Calculated properties

[harmonic transition-state theory on rev-vdW-DF2] reaction MoCp(CO)2(NO)* + O* → Mo(CO)2(NO)* + cyclo[CH(O)CHCHCHCH]* on Mo(110) (remark: this method missed its lab check on barriers; the path may rise further; only an estimate, as no saddle converged): log10(k_f/s⁻¹) at 200 °C, per site at unit coverages = -36.8, log10(k_f/s⁻¹) at 300 °C, per site at unit coverages = -27.8, log10(k_f/s⁻¹) at 400 °C, per site at unit coverages = -21.6, log10 k_b (s⁻¹ per site, unit coverages) at 300 °C = -12.3